trigonal ordered Hg0.5Cd0.5S0.5Te0.5 (P3m1, #156)
functional: PBEsol
Voigt–Reuss–Hill shear modulus: 13.82 GPa
VRH-averaged elastic modulus E: 37.84 GPa
elastic stiffness constant C11: 67.56 GPa
elastic stiffness constant C12: 40.55 GPa
elastic stiffness constant C13: 34.21 GPa
elastic stiffness constant C33: 80.22 GPa

monoclinic ordered PtSi0.75Ge0.25 (Pm, #6)
functional: PET-OMAD-S (machine-learned potential)
Voigt–Reuss–Hill shear modulus: 59.36 GPa
VRH-averaged elastic modulus E: 160.5 GPa
highest Γ-point phonon frequency of the simulation cell: 401.3 cm⁻¹
alloy formation enthalpy from the Pnma parent compounds PtSi and PtGe: 4.537 meV per atom
ν_VRH: 0.352
longitudinal sound velocity vl (polycrystalline): 4.500 km s⁻¹

rhombohedral RhF3 (rhodium(III) fluoride) (R-3c, #167)
functional: PET-OMAD-S (machine-learned potential)
Voigt–Reuss–Hill shear modulus: 37.42 GPa
VRH-averaged elastic modulus E: 93.56 GPa
elastic stiffness constant C11: 101.5 GPa
elastic stiffness constant C12: 19.43 GPa
elastic stiffness constant C13: 55.19 GPa
elastic stiffness constant C33: 119.5 GPa

tetragonal intermetallic YHfAu4 (P4/mmm, #123)
functional: PET-OMAD-S (machine-learned potential)
Voigt–Reuss–Hill shear modulus: 45.53 GPa
VRH-averaged elastic modulus E: 122.6 GPa
elastic stiffness constant C11: 156.6 GPa
elastic stiffness constant C12: 128.4 GPa
elastic stiffness constant C13: 99.99 GPa
elastic stiffness constant C33: 233.7 GPa

tetragonal intermetallic ZrTiZnIn (P4mm, #99)
functional: PET-OMat-S (machine-learned potential)
Voigt–Reuss–Hill shear modulus: 41.74 GPa
VRH-averaged elastic modulus E: 109.1 GPa
elastic stiffness constant C11: 130.6 GPa
elastic stiffness constant C12: 78.89 GPa
elastic stiffness constant C13: 76.12 GPa
elastic stiffness constant C33: 127.5 GPa

tetragonal ordered Ba5Mg0.5Cd0.5 (I4/mmm, #139)
functional: PBEsol
Voigt–Reuss–Hill shear modulus: 7.30 GPa
VRH-averaged elastic modulus E: 17.73 GPa
elastic stiffness constant C11: 18.55 GPa
elastic stiffness constant C12: 7.74 GPa
elastic stiffness constant C13: 7.24 GPa
elastic stiffness constant C33: 13.12 GPa

AgAlCl4 (I-4)
functional: PET-OMAD-S+D3(BJ) (machine-learned potential)
remark: doubtful: it relaxed to a cell whose proportions differ from the given one's by over 8%
Voigt–Reuss–Hill shear modulus: 4.36 GPa
VRH-averaged elastic modulus E: 11.82 GPa
elastic stiffness constant C11: 18.37 GPa
elastic stiffness constant C12: 9.49 GPa
elastic stiffness constant C13: 12.56 GPa
elastic stiffness constant C33: 19.09 GPa

V5RhSi2 (P-4m2)
functional: MACE-MPA-0 (machine-learned potential)
Voigt–Reuss–Hill shear modulus: 90.52 GPa
VRH-averaged elastic modulus E: 235.1 GPa
elastic stiffness constant C11: 322.1 GPa
elastic stiffness constant C12: 142.5 GPa
elastic stiffness constant C13: 123.8 GPa
elastic stiffness constant C33: 328.9 GPa

monoclinic ordered AgInSe1.5S0.5 (Pm, #6)
functional: PET-OMat-S (machine-learned potential)
Voigt–Reuss–Hill shear modulus: 12.11 GPa
VRH-averaged elastic modulus E: 32.97 GPa
highest Γ-point phonon frequency of the simulation cell: 316.8 cm⁻¹
alloy formation enthalpy from the Pmn21 parent compounds AgInS2 and AgInSe2: -3.368 meV per atom
ν_VRH: 0.361
longitudinal sound velocity vl (polycrystalline): 3.261 km s⁻¹

trigonal ordered GaP0.5As0.25Sb0.25 (P3m1, #156)
functional: PET-OMat-S (machine-learned potential)
Voigt–Reuss–Hill shear modulus: 33.71 GPa
VRH-averaged elastic modulus E: 85.01 GPa
elastic stiffness constant C11: 104.5 GPa
elastic stiffness constant C12: 38.24 GPa
elastic stiffness constant C13: 30.45 GPa
elastic stiffness constant C33: 126.7 GPa

tetragonal YAgOSe (P4/nmm, #129)
functional: MACE-MPA-0 (machine-learned potential)
Voigt–Reuss–Hill shear modulus: 23.69 GPa
VRH-averaged elastic modulus E: 63.11 GPa
elastic stiffness constant C11: 123.7 GPa
elastic stiffness constant C12: 48.65 GPa
elastic stiffness constant C13: 38.78 GPa
elastic stiffness constant C33: 80.30 GPa

rhombohedral intermetallic CaAg2Au3 (R3m, #160)
functional: PET-OMAD-S (machine-learned potential)
Voigt–Reuss–Hill shear modulus: 35.34 GPa
VRH-averaged elastic modulus E: 95.15 GPa
highest Γ-point phonon frequency of the simulation cell: 235.3 cm⁻¹
alloy formation enthalpy from the F-43m parent compounds CaAu5 and CaAg5: -51.88 meV per atom
ν_VRH: 0.346
longitudinal sound velocity vl (polycrystalline): 3.510 km s⁻¹

monoclinic intermetallic Pt2Ag5 (C2/m, #12)
functional: PET-OMat-S (machine-learned potential)
Voigt–Reuss–Hill shear modulus: 35.55 GPa
VRH-averaged elastic modulus E: 97.17 GPa
ν_VRH: 0.367
longitudinal sound velocity vl (polycrystalline): 3.607 km s⁻¹
isotropic aggregate VS: 1.655 km s⁻¹
elastic Debye temperature θD: 216.0 K

Mn6AlGa2Si3 (Immm)
functional: MACE-MPA-0 (machine-learned potential)
Voigt–Reuss–Hill shear modulus: 61.22 GPa
VRH-averaged elastic modulus E: 158.2 GPa
highest Γ-point phonon frequency of the simulation cell: 296.0 cm⁻¹
ν_VRH: 0.292
longitudinal sound velocity vl (polycrystalline): 5.721 km s⁻¹
isotropic aggregate VS: 3.099 km s⁻¹

cubic Ca3SnTe4 (calcium tin telluride) (Pm-3m, #221)
functional: PBEsol
Voigt–Reuss–Hill shear modulus: 24.22 GPa
VRH-averaged elastic modulus E: 60.82 GPa
highest Γ-point phonon frequency of the simulation cell: 169.2 cm⁻¹
ν_VRH: 0.256
longitudinal sound velocity vl (polycrystalline): 3.858 km s⁻¹
isotropic aggregate VS: 2.210 km s⁻¹

In3AlSb3As (Cm)
functional: PBEsol
Voigt–Reuss–Hill shear modulus: 23.42 GPa
VRH-averaged elastic modulus E: 60.39 GPa
ν_VRH: 0.289
empirically estimated Vickers hardness: 3.536 GPa
longitudinal sound velocity vl (polycrystalline): 3.838 km s⁻¹
isotropic aggregate VS: 2.089 km s⁻¹

hexagonal intermetallic Li6InSn (P-6m2, #187)
functional: MACE-MPA-0 (machine-learned potential)
Voigt–Reuss–Hill shear modulus: 11.86 GPa
VRH-averaged elastic modulus E: 30.46 GPa
elastic stiffness constant C11: 37.88 GPa
elastic stiffness constant C12: 22.30 GPa
elastic stiffness constant C13: 7.88 GPa
elastic stiffness constant C33: 60.43 GPa

Co7Ag (Fm-3m)
functional: EAM (force field)
Voigt–Reuss–Hill shear modulus: 53.43 GPa
VRH-averaged elastic modulus E: 144.2 GPa
elastic stiffness constant C11: 194.7 GPa
elastic stiffness constant C12: 141.6 GPa
elastic stiffness constant C44: 85.02 GPa
ν_VRH: 0.349

rhombohedral Ag3TeSe3Br (R3m, #160)
functional: PET-OMat-S (machine-learned potential)
Voigt–Reuss–Hill shear modulus: 10.64 GPa
VRH-averaged elastic modulus E: 28.51 GPa
elastic stiffness constant C11: 49.72 GPa
elastic stiffness constant C12: 25.09 GPa
elastic stiffness constant C13: 17.94 GPa
elastic stiffness constant C33: 46.79 GPa

Sr2Pd2Au2SiGe3 (C2)
functional: PET-OMat-S (machine-learned potential)
Voigt–Reuss–Hill shear modulus: 28.59 GPa
VRH-averaged elastic modulus E: 75.75 GPa
highest Γ-point phonon frequency of the simulation cell: 279.6 cm⁻¹
alloy formation enthalpy from the I-4m2 parent compounds SrPdAuSi2 and SrPdAuGe2: -1.297 meV per atom
ν_VRH: 0.325
longitudinal sound velocity vl (polycrystalline): 3.662 km s⁻¹

cubic OsPdAs (osmium palladium arsenide) (F-43m, #216)
functional: PET-OMat-S (machine-learned potential)
Voigt–Reuss–Hill shear modulus: 75.24 GPa
VRH-averaged elastic modulus E: 198.9 GPa
elastic stiffness constant C11: 329.6 GPa
elastic stiffness constant C12: 113.9 GPa
elastic stiffness constant C44: 58.92 GPa
ν_VRH: 0.322

monoclinic SiSbTe3 (P2_1/m, #11)
functional: rVV10
Voigt–Reuss–Hill shear modulus: 8.85 GPa
VRH-averaged elastic modulus E: 24.22 GPa
ν_VRH: 0.369

tetragonal intermetallic Mo3Ru2Cu (P4/mmm, #123)
functional: PET-MAD-S 1.6 (machine-learned potential)
Voigt–Reuss–Hill shear modulus: 82.91 GPa
VRH-averaged elastic modulus E: 221.1 GPa
elastic stiffness constant C11: 372.4 GPa
elastic stiffness constant C12: 113.8 GPa
elastic stiffness constant C13: 189.6 GPa
elastic stiffness constant C33: 267.4 GPa

Cs2Rb2TlBr5 (C2)
functional: r2SCAN
Voigt–Reuss–Hill shear modulus: 5.89 GPa
VRH-averaged elastic modulus E: 15.38 GPa
highest Γ-point phonon frequency of the simulation cell: 97.03 cm⁻¹
alloy formation enthalpy from the I4 parent compounds Cs4TlBr5 and Rb4TlBr5: 5.369 meV per atom
ν_VRH: 0.304
longitudinal sound velocity vl (polycrystalline): 2.301 km s⁻¹

rhombohedral KLaSeTe (R3m, #160)
functional: PET-OMAD-S (machine-learned potential)
Voigt–Reuss–Hill shear modulus: 12.37 GPa
VRH-averaged elastic modulus E: 32.45 GPa
elastic stiffness constant C11: 46.33 GPa
elastic stiffness constant C12: 20.78 GPa
elastic stiffness constant C13: 20.68 GPa
elastic stiffness constant C33: 41.30 GPa

tetragonal intermetallic Pd5AuIn2 (I4/mmm, #139)
functional: PET-OMAD-S (machine-learned potential)
Voigt–Reuss–Hill shear modulus: 52.49 GPa
VRH-averaged elastic modulus E: 141.7 GPa
elastic stiffness constant C11: 228.2 GPa
elastic stiffness constant C12: 102.4 GPa
elastic stiffness constant C13: 139.3 GPa
elastic stiffness constant C33: 193.6 GPa

tetragonal In3As2Sb (I-4m2, #119)
functional: PET-OMAD-S (machine-learned potential)
Voigt–Reuss–Hill shear modulus: 21.82 GPa
VRH-averaged elastic modulus E: 56.83 GPa
elastic stiffness constant C11: 82.54 GPa
elastic stiffness constant C12: 23.11 GPa
elastic stiffness constant C13: 38.70 GPa
elastic stiffness constant C33: 65.63 GPa

orthorhombic Sc2Se3 (scandium sesquiselenide) (Immm, #71)
functional: PBEsol
Voigt–Reuss–Hill shear modulus: 33.75 GPa
VRH-averaged elastic modulus E: 82.63 GPa
ν_VRH: 0.224
longitudinal sound velocity vl (polycrystalline): 4.538 km s⁻¹
isotropic aggregate VS: 2.706 km s⁻¹

cubic MgY3O (magnesium yttrium oxide) (Pm-3m, #221)
functional: MACE-MPA-0 (machine-learned potential)
Voigt–Reuss–Hill shear modulus: 41.85 GPa
VRH-averaged elastic modulus E: 105.4 GPa
elastic stiffness constant C11: 112.3 GPa
elastic stiffness constant C12: 52.99 GPa
elastic stiffness constant C44: 52.69 GPa
highest Γ-point phonon frequency of the simulation cell: 327.6 cm⁻¹

orthorhombic LaAuS2 (lanthanum gold sulfide) (Pmma, #51)
functional: PBEsol
Voigt–Reuss–Hill shear modulus: 24.39 GPa
VRH-averaged elastic modulus E: 63.53 GPa
ν_VRH: 0.302
longitudinal sound velocity vl (polycrystalline): 3.546 km s⁻¹
isotropic aggregate VS: 1.888 km s⁻¹
elastic Debye temperature θD: 216.9 K

cubic intermetallic MgLiCuZn (F-43m, #216)
functional: HISS
Voigt–Reuss–Hill shear modulus: 19.46 GPa
VRH-averaged elastic modulus E: 51.59 GPa
elastic stiffness constant C11: 55.71 GPa
elastic stiffness constant C12: 45.91 GPa
elastic stiffness constant C44: 44.10 GPa
ν_VRH: 0.325

rhombohedral CaHfN2 (calcium hafnium nitride) (R-3m, #166)
functional: PBEsol
Voigt–Reuss–Hill shear modulus: 140.5 GPa
VRH-averaged elastic modulus E: 335.5 GPa
elastic stiffness constant C11: 396.3 GPa
elastic stiffness constant C12: 88.17 GPa
elastic stiffness constant C13: 78.38 GPa